Computed values

An O atom (bonded to 3 In; 3.98 Å from the defect) at interstitial H (charge +1; as a hydroxyl; nearest metals Zn at 2.6 Å, Zn at 2.6 Å, In at 2.8 Å, In at 2.9 Å and Ga at 3.2 Å) in low-density amorphous InGaZnO4 (5.24 g/cm³) was studied in r2SCAN meta-GGA (remark: such values missed their lab check; a learned potential made the glass), where its NQCC C_Q for ¹⁷O equals 5.83 MHz and its asymmetry parameter η of the electric field gradient tensor equals 0.12.